DFT results

With AM05, we obtain for Ga substituting for Si in Cs2SiSe4 (space group P-1) (1 in 4) (remark: doubtful: it includes the strain energy of another functional's geometry) a substitution energy of 0.96 eV.